Computed values

Task: estimate the DFT-r2SCAN result for Sr2CuZn4Ge3 (P-4m2).
Answer: unscreened Drude plasma energy 4.14 eV, lowest principal unscreened plasma frequency 2.98 eV, lowest volume plasmon energy Ep 12.99 eV, absorptance averaged over the solar spectrum in the opaque limit 47 %, VLT (10 nm film) 23 % and hyperbolic bandwidth 0.00 eV